First-principles data

Q: What does r2SCAN+rVV10 give for a surface Mo atom (bonded to 10 Mo, and to O of the adsorbate; 1.2 Å below the adsorbate-free surface's top heavy atom) beside reacted 2,2,6,6-tetramethyl-3,5-heptanedione (enol) (split into C11H19O2 (on Mo) and H (on O)) on Mo(110), with half a layer of O in threefold hollows (2×1) (coverage 0.55 per nm²) (remark: other products may be lower)?
A: The minimum bond distance r_min(Mo–Mo) is 2.58 Å, the max. Mo-Mo bond distance is 3.27 Å and the r(Mo_surf–O_ads) is 2.27 Å.